Relaxed structures from a DFT study of Nb at the (11-22)[1-100] symmetric tilt grain boundary in hcp Ru

They can include metastable forms and reference structures, such as a clean host or a free molecule. Learned potentials proposed many of the starting structures, and made any amorphous part.

A periodic cell (NbRu175), relaxed in r2SCAN with the first 24 atoms held:
176
Lattice="9.3673 5.0477 0 0 10.0955 0 0 0 25.3809" pbc="T T T"
Ru 0.763 2.331 0
Ru 1.579 4.855 0
Ru 6.263 4.855 0
Ru 0.763 7.378 0
Ru 5.446 7.378 0
Ru 1.579 9.902 0
Ru 6.263 9.902 0
Ru 5.446 12.426 0
Ru 3.11 3.063 1.249
Ru 3.916 5.587 1.249
Ru 8.599 5.587 1.249
Ru 3.11 8.111 1.249
Ru 7.793 8.111 1.249
Ru 3.916 10.635 1.249
Ru 8.599 10.635 1.249
Ru 7.793 13.159 1.249
Ru 3.11 3.063 24.132
Ru 3.916 5.587 24.132
Ru 8.599 5.587 24.132
Ru 3.11 8.111 24.132
Ru 7.793 8.111 24.132
Ru 3.916 10.635 24.132
Ru 8.599 10.635 24.132
Ru 7.793 13.159 24.132
Ru 1.579 1.25 2.321
Ru 0.76 3.771 2.323
Ru 5.445 3.771 2.323
Ru 1.579 6.295 2.317
Ru 6.262 6.297 2.321
Ru 0.762 8.819 2.324
Ru 5.444 8.819 2.323
Ru 6.262 11.344 2.321
Ru 3.117 4.496 3.505
Ru 7.799 4.496 3.503
Ru 3.904 7.02 3.503
Ru 8.589 7.019 3.502
Ru 3.117 9.545 3.505
Ru 7.801 9.543 3.504
Ru 3.905 12.067 3.503
Ru 8.589 12.068 3.503
Ru 1.559 2.69 4.619
Ru 0.78 5.218 4.617
Ru 5.463 5.216 4.62
Ru 1.56 7.741 4.621
Ru 6.242 7.739 4.62
Ru 0.779 10.264 4.618
Ru 5.463 10.265 4.621
Ru 6.242 12.786 4.621
Ru 3.901 3.429 5.783
Ru 3.119 5.953 5.785
Ru 7.804 5.954 5.782
Ru 3.904 8.474 5.778
Ru 8.587 8.48 5.779
Ru 3.118 11.002 5.782
Ru 7.8 11.004 5.78
Ru 8.585 13.524 5.775
Ru 0.776 1.62 6.898
Ru 1.562 4.143 6.896
Ru 6.241 4.137 6.899
Ru 0.776 6.66 6.902
Ru 5.462 6.666 6.899
Ru 1.556 9.18 6.9
Ru 6.242 9.188 6.899
Ru 5.46 11.711 6.905
Ru 3.115 2.353 8.076
Ru 3.902 4.88 8.056
Ru 8.582 4.878 8.063
Ru 3.123 7.403 8.065
Ru 7.799 7.404 8.057
Ru 3.9 9.927 8.069
Ru 8.576 9.929 8.062
Ru 7.806 12.447 8.063
Ru 0.768 3.076 9.177
Ru 5.452 3.073 9.183
Ru 1.567 5.585 9.185
Ru 6.241 5.596 9.176
Ru 0.776 8.113 9.172
Ru 5.461 8.124 9.181
Ru 1.572 10.628 9.153
Ru 6.25 10.644 9.187
Ru 8.551 6.309 10.341
Ru 3.123 3.815 10.359
Ru 3.922 6.334 10.368
Ru 3.101 8.849 10.372
Ru 7.796 8.841 10.372
Ru 3.93 11.361 10.354
Ru 8.599 11.378 10.351
Ru 7.779 13.887 10.363
Ru 5.456 4.51 11.447
Ru 0.738 4.554 11.429
Ru 1.589 7.034 11.44
Ru 6.255 7.031 11.446
Ru 0.755 9.522 11.419
Ru 5.451 9.551 11.447
Ru 6.253 12.076 11.444
Nb 1.536 1.969 11.499
Ru 3.96 2.72 12.722
Ru 3.103 5.229 12.688
Ru 7.799 5.242 12.686
Ru 3.93 7.745 12.7
Ru 8.587 7.771 12.704
Ru 3.141 10.263 12.718
Ru 7.788 10.291 12.688
Ru 8.599 12.803 12.705
Ru 0.779 4.498 13.933
Ru 5.472 4.513 13.944
Ru 1.581 7.03 13.943
Ru 6.265 7.029 13.95
Ru 5.463 9.549 13.946
Ru 0.788 9.561 13.92
Ru 6.28 12.079 13.95
Ru 1.602 1.996 14
Ru 3.13 3.81 15.028
Ru 3.931 6.326 15.021
Ru 8.615 6.317 15.017
Ru 3.114 8.843 15.027
Ru 7.798 8.848 15.032
Ru 3.935 11.371 15.02
Ru 8.618 11.368 15.017
Ru 7.803 13.893 15.023
Ru 0.775 3.082 16.219
Ru 5.472 3.076 16.202
Ru 1.573 5.598 16.201
Ru 6.258 5.599 16.205
Ru 0.782 8.121 16.195
Ru 5.468 8.12 16.203
Ru 1.571 10.638 16.215
Ru 6.257 10.643 16.206
Ru 3.13 2.355 17.319
Ru 3.913 4.877 17.321
Ru 8.597 4.879 17.319
Ru 3.13 7.401 17.319
Ru 7.813 7.404 17.319
Ru 3.914 9.925 17.323
Ru 8.596 9.925 17.321
Ru 7.815 12.451 17.317
Ru 0.785 1.619 18.483
Ru 1.57 4.143 18.485
Ru 6.251 4.14 18.481
Ru 0.786 6.665 18.479
Ru 5.468 6.665 18.481
Ru 1.566 9.19 18.478
Ru 6.252 9.189 18.482
Ru 5.469 11.713 18.479
Ru 3.911 3.429 19.601
Ru 3.127 5.955 19.602
Ru 7.81 5.953 19.602
Ru 3.91 8.477 19.601
Ru 8.594 8.477 19.602
Ru 3.127 11.002 19.601
Ru 7.811 11.002 19.601
Ru 8.594 13.524 19.601
Ru 1.566 2.691 20.764
Ru 0.784 5.216 20.762
Ru 5.468 5.216 20.762
Ru 1.565 7.739 20.764
Ru 6.249 7.739 20.763
Ru 0.785 10.263 20.761
Ru 5.468 10.264 20.762
Ru 6.25 12.787 20.763
Ru 3.122 4.496 21.878
Ru 7.805 4.497 21.877
Ru 3.91 7.02 21.88
Ru 8.594 7.019 21.878
Ru 3.122 9.544 21.877
Ru 7.805 9.544 21.878
Ru 3.91 12.067 21.878
Ru 8.594 12.068 21.878
Ru 1.581 1.25 23.059
Ru 0.763 3.773 23.058
Ru 5.447 3.773 23.058
Ru 1.581 6.298 23.059
Ru 6.265 6.298 23.059
Ru 0.763 8.82 23.059
Ru 5.447 8.82 23.058
Ru 6.265 11.346 23.059

A periodic cell (NbRu175), relaxed in r2SCAN with the first 24 atoms held:
176
Lattice="9.3673 5.0477 0 0 10.0955 0 0 0 25.3809" pbc="T T T"
Ru 0.763 2.331 0
Ru 1.579 4.855 0
Ru 6.263 4.855 0
Ru 0.763 7.378 0
Ru 5.446 7.378 0
Ru 1.579 9.902 0
Ru 6.263 9.902 0
Ru 5.446 12.426 0
Ru 3.11 3.063 1.249
Ru 3.916 5.587 1.249
Ru 8.599 5.587 1.249
Ru 3.11 8.111 1.249
Ru 7.793 8.111 1.249
Ru 3.916 10.635 1.249
Ru 8.599 10.635 1.249
Ru 7.793 13.159 1.249
Ru 3.11 3.063 24.132
Ru 3.916 5.587 24.132
Ru 8.599 5.587 24.132
Ru 3.11 8.111 24.132
Ru 7.793 8.111 24.132
Ru 3.916 10.635 24.132
Ru 8.599 10.635 24.132
Ru 7.793 13.159 24.132
Ru 1.579 1.248 2.321
Ru 0.762 3.771 2.323
Ru 5.446 3.771 2.325
Ru 1.579 6.297 2.32
Ru 6.263 6.296 2.321
Ru 0.762 8.819 2.324
Ru 5.446 8.819 2.324
Ru 6.263 11.344 2.32
Ru 3.118 4.496 3.504
Ru 7.803 4.496 3.504
Ru 3.907 7.017 3.501
Ru 8.59 7.019 3.502
Ru 3.119 9.544 3.504
Ru 7.802 9.544 3.504
Ru 3.907 12.067 3.502
Ru 8.591 12.066 3.502
Ru 1.562 2.692 4.62
Ru 0.783 5.217 4.622
Ru 5.466 5.217 4.622
Ru 1.562 7.741 4.621
Ru 6.244 7.74 4.621
Ru 0.781 10.265 4.621
Ru 5.466 10.265 4.622
Ru 6.246 12.787 4.621
Ru 3.906 3.428 5.779
Ru 3.123 5.955 5.779
Ru 7.806 5.954 5.78
Ru 3.908 8.478 5.78
Ru 8.59 8.477 5.779
Ru 3.122 11.001 5.779
Ru 7.806 11.001 5.78
Ru 8.589 13.524 5.779
Ru 0.782 1.618 6.905
Ru 1.565 4.143 6.904
Ru 6.245 4.139 6.906
Ru 0.779 6.667 6.902
Ru 5.465 6.663 6.908
Ru 1.562 9.187 6.898
Ru 6.248 9.186 6.9
Ru 5.464 11.713 6.903
Ru 3.125 2.355 8.057
Ru 3.908 4.877 8.057
Ru 8.587 4.876 8.058
Ru 3.123 7.397 8.062
Ru 7.809 7.404 8.059
Ru 3.903 9.916 8.059
Ru 8.59 9.923 8.06
Ru 7.809 12.449 8.063
Ru 0.78 3.077 9.185
Ru 5.463 3.073 9.195
Ru 1.561 5.605 9.184
Ru 6.253 5.605 9.175
Ru 0.785 8.123 9.178
Ru 5.461 8.124 9.184
Ru 1.568 10.644 9.181
Ru 6.25 10.646 9.178
Ru 3.924 11.349 10.331
Ru 3.104 3.796 10.359
Ru 3.925 6.307 10.369
Ru 8.601 6.323 10.355
Ru 3.109 8.835 10.364
Ru 7.794 8.85 10.362
Ru 8.622 11.366 10.36
Ru 7.792 13.895 10.357
Ru 1.538 1.969 11.435
Ru 0.786 4.505 11.445
Ru 5.485 4.526 11.427
Ru 1.571 7.038 11.437
Ru 6.265 7.05 11.44
Ru 0.758 9.552 11.437
Ru 5.453 9.56 11.443
Ru 6.283 12.073 11.429
Nb 3.942 2.672 12.692
Ru 7.796 5.243 12.692
Ru 3.111 5.286 12.691
Ru 3.936 7.769 12.693
Ru 8.607 7.766 12.693
Ru 3.077 10.244 12.692
Ru 7.798 10.286 12.692
Ru 8.605 12.805 12.692
Ru 1.54 1.971 13.946
Ru 0.785 4.506 13.937
Ru 1.573 7.039 13.944
Ru 6.267 7.053 13.942
Ru 0.757 9.552 13.944
Ru 5.452 9.561 13.939
Ru 5.484 4.526 13.954
Ru 6.285 12.075 13.954
Ru 3.104 3.795 15.024
Ru 3.925 6.307 15.013
Ru 8.602 6.322 15.027
Ru 3.109 8.835 15.02
Ru 7.794 8.849 15.022
Ru 8.622 11.365 15.023
Ru 7.792 13.894 15.027
Ru 3.925 11.348 15.051
Ru 0.779 3.077 16.198
Ru 5.462 3.074 16.188
Ru 1.562 5.606 16.197
Ru 6.252 5.605 16.206
Ru 0.784 8.123 16.203
Ru 5.46 8.124 16.198
Ru 1.568 10.645 16.201
Ru 6.251 10.646 16.203
Ru 3.125 2.356 17.324
Ru 3.909 4.879 17.325
Ru 8.588 4.878 17.323
Ru 3.123 7.397 17.32
Ru 7.809 7.404 17.322
Ru 3.903 9.918 17.322
Ru 8.591 9.925 17.322
Ru 7.809 12.45 17.319
Ru 0.782 1.619 18.477
Ru 1.566 4.145 18.478
Ru 6.246 4.141 18.476
Ru 0.78 6.667 18.48
Ru 5.465 6.664 18.475
Ru 1.562 9.189 18.484
Ru 6.249 9.187 18.481
Ru 5.464 11.714 18.48
Ru 3.906 3.428 19.602
Ru 3.124 5.955 19.602
Ru 7.806 5.953 19.601
Ru 3.908 8.478 19.6
Ru 8.591 8.477 19.601
Ru 3.123 11 19.603
Ru 7.806 11 19.601
Ru 8.589 13.524 19.601
Ru 1.563 2.692 20.762
Ru 0.783 5.216 20.76
Ru 5.465 5.215 20.761
Ru 1.562 7.741 20.761
Ru 6.246 7.74 20.762
Ru 0.78 10.264 20.762
Ru 5.466 10.264 20.76
Ru 6.247 12.787 20.762
Ru 3.119 4.496 21.877
Ru 7.803 4.497 21.878
Ru 3.909 7.018 21.88
Ru 8.592 7.02 21.878
Ru 3.12 9.544 21.877
Ru 7.803 9.545 21.878
Ru 3.908 12.068 21.878
Ru 8.592 12.067 21.878
Ru 1.58 1.25 23.059
Ru 0.762 3.772 23.058
Ru 5.446 3.772 23.057
Ru 1.581 6.298 23.06
Ru 6.264 6.298 23.059
Ru 0.763 8.82 23.058
Ru 5.446 8.82 23.058
Ru 6.263 11.346 23.059

A periodic cell (NbRu175), relaxed in r2SCAN with the first 24 atoms held:
176
Lattice="9.3673 5.0477 0 0 10.0955 0 0 0 25.3809" pbc="T T T"
Ru 0.763 2.331 0
Ru 1.579 4.855 0
Ru 6.263 4.855 0
Ru 0.763 7.378 0
Ru 5.446 7.378 0
Ru 1.579 9.902 0
Ru 6.263 9.902 0
Ru 5.446 12.426 0
Ru 3.11 3.063 1.249
Ru 3.916 5.587 1.249
Ru 8.599 5.587 1.249
Ru 3.11 8.111 1.249
Ru 7.793 8.111 1.249
Ru 3.916 10.635 1.249
Ru 8.599 10.635 1.249
Ru 7.793 13.159 1.249
Ru 3.11 3.063 24.132
Ru 3.916 5.587 24.132
Ru 8.599 5.587 24.132
Ru 3.11 8.111 24.132
Ru 7.793 8.111 24.132
Ru 3.916 10.635 24.132
Ru 8.599 10.635 24.132
Ru 7.793 13.159 24.132
Ru 1.579 1.25 2.322
Ru 0.762 3.771 2.323
Ru 5.446 3.771 2.323
Ru 1.58 6.298 2.321
Ru 6.263 6.298 2.322
Ru 0.761 8.82 2.323
Ru 5.446 8.82 2.325
Ru 6.264 11.343 2.321
Ru 3.119 4.497 3.501
Ru 7.803 4.495 3.503
Ru 3.907 7.02 3.504
Ru 8.591 7.018 3.502
Ru 3.118 9.542 3.501
Ru 7.802 9.543 3.503
Ru 3.907 12.065 3.501
Ru 8.59 12.065 3.502
Ru 1.563 2.694 4.62
Ru 0.779 5.219 4.619
Ru 5.466 5.215 4.625
Ru 1.561 7.738 4.619
Ru 6.247 7.736 4.619
Ru 0.784 10.264 4.623
Ru 5.465 10.263 4.622
Ru 6.245 12.786 4.623
Ru 3.913 3.432 5.77
Ru 3.12 5.947 5.781
Ru 7.807 5.955 5.776
Ru 3.904 8.466 5.777
Ru 8.59 8.475 5.777
Ru 3.124 11.003 5.777
Ru 7.807 11 5.782
Ru 8.59 13.522 5.778
Ru 0.779 1.619 6.904
Ru 6.251 4.144 6.892
Ru 1.553 4.151 6.902
Ru 0.787 6.664 6.906
Ru 5.466 6.663 6.905
Ru 1.564 9.186 6.905
Ru 6.246 9.187 6.907
Ru 5.463 11.712 6.914
Ru 3.116 2.359 8.043
Ru 3.915 9.908 8.042
Ru 3.905 4.861 8.073
Ru 8.583 4.875 8.058
Ru 3.128 7.395 8.066
Ru 7.813 7.402 8.063
Ru 8.6 9.92 8.064
Ru 7.808 12.447 8.062
Ru 0.793 3.068 9.191
Ru 5.484 3.088 9.174
Ru 1.566 5.6 9.176
Ru 6.25 5.607 9.184
Ru 0.778 8.12 9.187
Ru 5.462 8.123 9.188
Ru 1.545 10.639 9.179
Ru 6.267 10.63 9.175
Ru 3.093 3.821 10.375
Ru 3.939 6.314 10.368
Ru 8.611 6.32 10.363
Ru 3.108 8.805 10.366
Ru 7.796 8.839 10.368
Nb 3.92 11.366 10.383
Ru 8.607 11.368 10.367
Ru 7.798 13.894 10.364
Ru 0.764 4.51 11.443
Ru 5.454 4.496 11.445
Ru 6.26 7.013 11.444
Ru 0.782 9.554 11.444
Ru 1.534 1.977 11.457
Ru 1.572 7.024 11.454
Ru 5.492 9.525 11.461
Ru 6.304 12.099 11.463
Ru 3.926 2.731 12.741
Ru 3.111 5.245 12.697
Ru 7.796 5.236 12.701
Ru 3.929 7.769 12.687
Ru 8.602 7.763 12.706
Ru 3.097 10.269 12.723
Ru 7.795 10.29 12.705
Ru 8.617 12.809 12.697
Ru 1.586 1.986 13.95
Ru 0.771 4.509 13.944
Ru 5.461 4.515 13.947
Ru 1.573 7.03 13.945
Ru 6.264 7.034 13.942
Ru 0.761 9.556 13.95
Ru 5.445 9.559 13.953
Ru 6.251 12.081 13.952
Ru 3.106 3.804 15.028
Ru 3.927 6.321 15.029
Ru 8.604 6.322 15.025
Ru 3.107 8.838 15.027
Ru 7.792 8.844 15.022
Ru 3.919 11.372 15.03
Ru 8.609 11.369 15.026
Ru 7.79 13.892 15.022
Ru 0.776 3.075 16.201
Ru 5.463 3.079 16.206
Ru 1.566 5.598 16.202
Ru 6.253 5.601 16.204
Ru 0.776 8.123 16.204
Ru 5.463 8.122 16.202
Ru 1.567 10.646 16.207
Ru 6.251 10.646 16.206
Ru 3.122 2.355 17.322
Ru 3.904 4.881 17.322
Ru 8.589 4.879 17.322
Ru 3.123 7.404 17.318
Ru 7.807 7.404 17.32
Ru 3.905 9.927 17.325
Ru 8.588 9.929 17.321
Ru 7.807 12.452 17.321
Ru 0.78 1.619 18.481
Ru 1.562 4.142 18.481
Ru 6.247 4.142 18.481
Ru 0.781 6.666 18.481
Ru 5.464 6.667 18.481
Ru 1.563 9.19 18.481
Ru 6.247 9.19 18.482
Ru 5.463 11.715 18.481
Ru 3.906 3.431 19.603
Ru 3.123 5.954 19.602
Ru 7.806 5.954 19.602
Ru 3.905 8.477 19.601
Ru 8.59 8.478 19.602
Ru 3.123 11.002 19.602
Ru 7.806 11.002 19.602
Ru 8.59 13.525 19.602
Ru 1.562 2.692 20.762
Ru 0.781 5.216 20.762
Ru 5.465 5.216 20.762
Ru 1.562 7.74 20.763
Ru 6.246 7.74 20.763
Ru 0.781 10.264 20.762
Ru 5.465 10.264 20.762
Ru 6.246 12.788 20.763
Ru 3.119 4.497 21.878
Ru 7.803 4.497 21.878
Ru 3.908 7.02 21.879
Ru 8.592 7.021 21.879
Ru 3.12 9.544 21.878
Ru 7.803 9.545 21.878
Ru 3.908 12.067 21.879
Ru 8.592 12.068 21.879
Ru 1.58 1.25 23.06
Ru 0.762 3.773 23.058
Ru 5.446 3.772 23.058
Ru 1.58 6.298 23.059
Ru 6.263 6.298 23.059
Ru 0.763 8.821 23.058
Ru 5.446 8.82 23.058
Ru 6.264 11.345 23.059

A periodic cell (NbRu175), relaxed in r2SCAN with the first 24 atoms held:
176
Lattice="9.3673 5.0477 0 0 10.0955 0 0 0 25.3809" pbc="T T T"
Ru 0.763 2.331 0
Ru 1.579 4.855 0
Ru 6.263 4.855 0
Ru 0.763 7.378 0
Ru 5.446 7.378 0
Ru 1.579 9.902 0
Ru 6.263 9.902 0
Ru 5.446 12.426 0
Ru 3.11 3.063 1.249
Ru 3.916 5.587 1.249
Ru 8.599 5.587 1.249
Ru 3.11 8.111 1.249
Ru 7.793 8.111 1.249
Ru 3.916 10.635 1.249
Ru 8.599 10.635 1.249
Ru 7.793 13.159 1.249
Ru 3.11 3.063 24.132
Ru 3.916 5.587 24.132
Ru 8.599 5.587 24.132
Ru 3.11 8.111 24.132
Ru 7.793 8.111 24.132
Ru 3.916 10.635 24.132
Ru 8.599 10.635 24.132
Ru 7.793 13.159 24.132
Ru 1.58 1.248 2.317
Ru 0.761 3.77 2.321
Ru 5.445 3.771 2.324
Ru 1.579 6.297 2.317
Ru 6.263 6.296 2.32
Ru 0.761 8.82 2.326
Ru 5.446 8.818 2.323
Ru 6.262 11.344 2.32
Ru 3.117 4.5 3.505
Ru 7.8 4.495 3.502
Ru 3.909 7.021 3.501
Ru 8.591 7.018 3.503
Ru 3.119 9.543 3.502
Ru 7.802 9.544 3.506
Ru 3.905 12.068 3.505
Ru 8.588 12.066 3.506
Ru 1.559 2.694 4.615
Ru 0.774 5.222 4.609
Ru 5.465 5.217 4.618
Ru 1.563 7.734 4.62
Ru 6.245 7.739 4.621
Ru 0.784 10.256 4.619
Ru 5.466 10.264 4.618
Ru 6.244 12.79 4.616
Ru 3.908 3.433 5.779
Ru 3.134 5.966 5.784
Ru 7.806 5.955 5.785
Ru 3.901 8.479 5.782
Ru 8.59 8.479 5.791
Ru 3.122 11.004 5.785
Ru 7.801 11.008 5.774
Ru 8.588 13.525 5.781
Ru 0.773 1.601 6.883
Ru 6.243 4.142 6.904
Ru 1.573 4.153 6.878
Ru 0.78 6.653 6.914
Ru 5.455 6.663 6.908
Ru 1.561 9.184 6.904
Ru 6.246 9.189 6.899
Ru 5.47 11.712 6.9
Ru 3.158 2.349 8.061
Ru 3.893 4.873 8.073
Ru 8.59 4.882 8.072
Ru 3.129 7.409 8.06
Ru 7.781 7.39 8.052
Ru 3.911 9.922 8.069
Ru 8.567 9.942 8.057
Ru 7.806 12.466 8.069
Nb 0.773 3.07 9.19
Ru 5.459 3.075 9.191
Ru 1.579 5.631 9.191
Ru 6.247 5.594 9.19
Ru 0.764 8.124 9.187
Ru 5.466 8.121 9.191
Ru 1.583 10.613 9.18
Ru 6.247 10.649 9.185
Ru 3.13 3.791 10.383
Ru 3.926 6.32 10.369
Ru 8.583 6.299 10.38
Ru 3.111 8.839 10.38
Ru 7.765 8.859 10.394
Ru 3.912 11.374 10.367
Ru 8.611 11.361 10.37
Ru 7.791 13.878 10.372
Ru 1.576 7.04 11.449
Ru 0.766 9.567 11.442
Ru 5.442 9.554 11.447
Ru 6.258 12.074 11.448
Ru 1.577 1.976 11.478
Ru 0.758 4.527 11.474
Ru 5.46 4.506 11.456
Ru 6.258 7.028 11.456
Ru 3.933 2.708 12.701
Ru 3.112 5.238 12.7
Ru 7.79 5.233 12.706
Ru 3.921 7.76 12.7
Ru 8.611 7.759 12.694
Ru 3.113 10.277 12.701
Ru 7.787 10.288 12.698
Ru 8.607 12.808 12.699
Ru 1.577 7.027 13.947
Ru 6.261 7.031 13.949
Ru 0.775 9.552 13.947
Ru 5.453 9.553 13.949
Ru 6.262 12.076 13.95
Ru 1.58 1.98 13.965
Ru 0.773 4.504 13.962
Ru 5.456 4.506 13.951
Ru 3.111 3.796 15.023
Ru 3.924 6.321 15.025
Ru 8.61 6.318 15.023
Ru 3.106 8.842 15.025
Ru 7.792 8.844 15.021
Ru 3.925 11.368 15.027
Ru 8.61 11.37 15.029
Ru 7.793 13.889 15.021
Ru 0.781 3.072 16.2
Ru 5.464 3.072 16.204
Ru 1.57 5.598 16.209
Ru 6.252 5.595 16.204
Ru 0.779 8.12 16.204
Ru 5.464 8.12 16.203
Ru 1.567 10.64 16.209
Ru 6.252 10.642 16.204
Ru 3.125 2.353 17.321
Ru 3.907 4.877 17.321
Ru 8.59 4.877 17.32
Ru 3.126 7.402 17.321
Ru 7.809 7.401 17.319
Ru 3.907 9.925 17.321
Ru 8.589 9.923 17.321
Ru 7.808 12.449 17.321
Ru 0.781 1.616 18.482
Ru 1.564 4.139 18.481
Ru 6.248 4.139 18.482
Ru 0.781 6.663 18.481
Ru 5.465 6.664 18.48
Ru 1.564 9.187 18.483
Ru 6.249 9.186 18.481
Ru 5.465 11.711 18.48
Ru 3.907 3.428 19.602
Ru 3.124 5.952 19.602
Ru 7.807 5.952 19.601
Ru 3.907 8.475 19.603
Ru 8.591 8.476 19.602
Ru 3.124 11 19.601
Ru 7.807 10.999 19.601
Ru 8.591 13.523 19.602
Ru 1.563 2.69 20.763
Ru 0.782 5.215 20.762
Ru 5.465 5.215 20.762
Ru 1.563 7.738 20.763
Ru 6.247 7.738 20.763
Ru 0.782 10.262 20.762
Ru 5.466 10.262 20.762
Ru 6.247 12.786 20.763
Ru 3.12 4.496 21.878
Ru 7.803 4.496 21.877
Ru 3.909 7.019 21.879
Ru 8.592 7.019 21.879
Ru 3.12 9.543 21.878
Ru 7.803 9.543 21.878
Ru 3.909 12.066 21.879
Ru 8.592 12.067 21.879
Ru 1.58 1.249 23.059
Ru 0.763 3.772 23.058
Ru 5.446 3.772 23.058
Ru 1.58 6.297 23.06
Ru 6.264 6.297 23.059
Ru 0.763 8.82 23.058
Ru 5.446 8.82 23.058
Ru 6.264 11.345 23.059

A slab (NbRu175), relaxed in r2SCAN with the first 24 atoms held:
176
Lattice="9.3673 5.0477 0 0 10.0955 0 0 0 36.82" pbc="T T F"
Ru 3.11 3.058 16.586
Ru 3.917 5.582 16.586
Ru 8.601 5.582 16.586
Ru 3.11 8.106 16.586
Ru 7.793 8.106 16.586
Ru 3.917 10.629 16.586
Ru 8.601 10.63 16.586
Ru 7.793 13.153 16.586
Ru 0.765 2.327 17.836
Ru 1.579 4.851 17.836
Ru 6.262 4.851 17.836
Ru 0.765 7.375 17.836
Ru 5.448 7.375 17.836
Ru 1.579 9.899 17.836
Ru 6.262 9.899 17.836
Ru 5.448 12.423 17.836
Ru 3.112 3.066 19.086
Ru 3.915 5.59 19.086
Ru 8.599 5.59 19.086
Ru 3.112 8.114 19.086
Ru 7.795 8.114 19.086
Ru 3.915 10.637 19.086
Ru 8.599 10.637 19.086
Ru 7.795 13.161 19.086
Ru 1.539 1.993 6.498
Ru 0.804 4.513 6.497
Ru 5.488 4.513 6.497
Ru 1.539 7.041 6.498
Ru 6.223 7.041 6.498
Ru 0.804 9.56 6.497
Ru 5.488 9.56 6.497
Ru 6.223 12.088 6.498
Ru 3.141 3.807 7.473
Ru 3.887 6.331 7.471
Ru 8.57 6.331 7.471
Ru 3.141 8.855 7.473
Ru 7.825 8.855 7.473
Ru 3.887 11.379 7.472
Ru 8.57 11.379 7.472
Ru 7.825 13.902 7.473
Ru 0.763 3.06 8.645
Ru 5.447 3.061 8.645
Ru 1.58 5.585 8.644
Ru 6.264 5.585 8.644
Ru 0.763 8.108 8.645
Ru 5.447 8.108 8.645
Ru 1.58 10.633 8.644
Ru 6.264 10.633 8.644
Ru 3.132 2.359 9.763
Ru 3.895 4.882 9.761
Ru 8.579 4.882 9.761
Ru 3.132 7.406 9.763
Ru 7.815 7.406 9.763
Ru 3.895 9.93 9.761
Ru 8.579 9.93 9.761
Ru 7.815 12.454 9.763
Ru 0.779 1.607 10.931
Ru 1.565 4.131 10.931
Ru 6.248 4.131 10.931
Ru 0.779 6.655 10.931
Ru 5.463 6.655 10.931
Ru 1.565 9.179 10.931
Ru 6.249 9.178 10.931
Ru 5.463 11.703 10.931
Ru 3.905 3.428 12.053
Ru 3.122 5.951 12.052
Ru 7.805 5.951 12.052
Ru 3.905 8.475 12.053
Ru 8.589 8.475 12.053
Ru 3.122 10.999 12.052
Ru 7.805 10.999 12.052
Ru 8.589 13.523 12.053
Ru 1.561 2.684 13.21
Ru 0.783 5.208 13.21
Ru 5.466 5.208 13.21
Ru 1.561 7.731 13.21
Ru 6.245 7.731 13.21
Ru 0.783 10.256 13.21
Ru 5.466 10.256 13.21
Ru 6.244 12.779 13.21
Ru 3.119 4.49 14.332
Ru 7.803 4.49 14.332
Ru 3.91 7.013 14.333
Ru 8.593 7.013 14.333
Ru 3.119 9.537 14.332
Ru 7.803 9.537 14.332
Ru 3.91 12.06 14.333
Ru 8.593 12.06 14.333
Ru 1.58 1.245 15.513
Ru 0.765 3.768 15.511
Ru 5.448 3.768 15.511
Ru 1.579 6.293 15.513
Ru 6.263 6.293 15.513
Ru 0.765 8.816 15.511
Ru 5.448 8.816 15.511
Ru 6.263 11.341 15.513
Ru 1.581 1.253 20.162
Ru 0.762 3.776 20.162
Ru 5.446 3.776 20.164
Ru 1.581 6.302 20.162
Ru 6.264 6.302 20.162
Ru 0.763 8.825 20.165
Ru 5.446 8.825 20.163
Ru 6.264 11.35 20.162
Ru 3.121 4.497 21.345
Ru 7.805 4.498 21.343
Ru 3.909 7.02 21.341
Ru 8.591 7.021 21.342
Ru 3.122 9.546 21.345
Ru 7.804 9.545 21.344
Ru 3.908 12.069 21.342
Ru 8.593 12.067 21.342
Ru 1.563 2.695 22.461
Ru 0.784 5.217 22.463
Ru 5.466 5.216 22.462
Ru 1.563 7.741 22.461
Ru 6.245 7.742 22.461
Ru 0.781 10.266 22.462
Ru 5.466 10.266 22.463
Ru 6.248 12.788 22.46
Ru 3.907 3.426 23.62
Ru 3.122 5.952 23.616
Ru 7.805 5.95 23.618
Ru 3.907 8.479 23.621
Ru 8.593 8.474 23.617
Ru 3.12 11.003 23.618
Ru 7.806 10.998 23.618
Ru 8.589 13.521 23.618
Ru 0.786 1.633 24.758
Ru 1.563 4.157 24.756
Ru 6.241 4.152 24.757
Ru 0.782 6.68 24.752
Ru 5.466 6.674 24.759
Ru 1.56 9.203 24.753
Ru 6.244 9.2 24.753
Ru 5.466 11.726 24.75
Ru 3.126 2.347 25.895
Ru 3.911 4.875 25.883
Ru 8.59 4.867 25.885
Ru 3.121 7.389 25.894
Ru 7.806 7.395 25.883
Ru 3.907 9.907 25.885
Ru 8.592 9.914 25.887
Ru 7.804 12.435 25.889
Ru 6.246 5.623 27.042
Ru 0.792 8.137 27.045
Ru 0.787 3.091 27.06
Ru 5.469 3.085 27.067
Ru 1.553 5.618 27.063
Ru 5.472 8.137 27.057
Ru 1.553 10.664 27.055
Ru 6.239 10.659 27.051
Ru 3.117 3.769 28.194
Ru 3.917 6.297 28.178
Ru 8.592 6.318 28.163
Ru 3.103 8.835 28.159
Ru 7.791 8.841 28.169
Ru 3.93 11.352 28.164
Ru 8.624 11.354 28.167
Ru 7.794 13.89 28.169
Ru 5.49 4.548 29.312
Ru 1.532 7.081 29.326
Ru 0.778 9.588 29.33
Ru 6.241 12.099 29.337
Ru 1.5 2.007 29.354
Ru 0.82 4.539 29.358
Ru 6.222 7.08 29.351
Ru 5.477 9.588 29.361
Ru 7.824 5.25 30.318
Ru 3.126 5.275 30.344
Ru 3.889 7.774 30.318
Ru 8.56 7.781 30.322
Ru 3.116 10.276 30.331
Ru 7.837 10.299 30.327
Ru 8.566 12.823 30.326
Nb 3.955 2.681 30.435
